{"formula": "F interstitial in low-density amorphous InGaZnO4 (4.75 g/cm³)", "case": "site where it relaxes to a fluoride ion in charge state -1, F coordinated to two In atoms at 2.10 and 2.23 Å, EF at the CBM, relative to ½F2", "xc": "DFT (r2SCAN)", "remark": "a learned potential made the glass; not checked against measurements; one site in one model; includes a lasting rearrangement of the glass", "E^f (q = -1) [eV]": -3.72}
{"formula": "a-SiO2 with 4.1 surface OH sites per nm²", "case": "band of the skeletal bend at CH bonded to two C and Ru (mixed with the bend of CH bonded to two C and Ru; skeletal bend at Ru bonded to five C and two O; one mode per cell) at the reacting site before the step O-H* + O-Ru(EtCp)* → (O)2Ru* + EtCpH (earlier: Ru(EtCp)(dmpd) binds at O-H and loses dmpd as Hdmpd; dmpd = 2,4-dimethylpentadienyl), cell covering 1.5 square nanometres", "xc": "rev-vdW-DF2", "remark": "not checked against measurements; one small patch, and a learned potential made the glass", "IR intensity per cell with the field normal to the surface [km/mol]": 0.1}